Simulation summary

Compound	System	Functional	Remark	Result
reaction HCl + Ge(OH)$_2$(GeH$_3$)(OGeH$_3$) → GeH$_3$(OH) + GeCl(OH)$_2$(GeH$_3$) in aqueous solution	undissociated molecules at 1 mol/L in pure water, no explicit solvent	PBE0-D3(BJ)/SMD//B3LYP-D4	checked against only a few measurements	Gibbs energy of reaction at 25 °C -44.9 kJ/mol
the aqueous reaction H2O + Si(OH)3(Si(SiH3)3) → Si(OH)4 + SiH(SiH3)3	undissociated molecules at 1 mol/L in pure water, no explicit solvent	DLPNO-CCSD(T)/CBS//B3LYP-D4 plus ωB97M-V/SMD solvation	checked against only a few measurements	Gibbs energy of reaction at 25 °C -110.8 kJ/mol
reaction H$_2$O$_2$ + GeF$_2$(OH)(GeH$_3$) → H$_2$O + GeF$_2$(OH)(OGeH$_3$) in aqueous solution	undissociated molecules at 1 mol/L in pure water, no explicit solvent	ωB97M-V/SMD//B3LYP-D4	checked against only a few measurements	Gibbs energy of reaction at 25 °C -338.8 kJ/mol; electronic energy of reaction -356.8 kJ/mol
transformation of SiF$_3$(OAl(OH)$_2$(H$_2$O)) into SiF$_3$(OP(O)(OH)$_2$) by aqueous H$_3$PO$_4$ with release of Al(OH)$_3$(H$_2$O)	undissociated molecules at 1 mol/L in pure water, no explicit solvent	PBE0-D3(BJ)/SMD//B3LYP-D4	checked against only a few measurements	Gibbs energy of reaction at 25 °C 52.1 kJ/mol
aqueous reaction Si(NH2)3(NHSi(OH)3) + H3PO4 → Si(NH2)4 + Si(OH)3(OP(O)(OH)2)	undissociated molecules at 1 mol/L in pure water, no explicit solvent	ωB97M-V/SMD//B3LYP-D4	checked against only a few measurements	Gibbs energy of reaction at 25 °C -25.2 kJ/mol; electronic energy of reaction -20.4 kJ/mol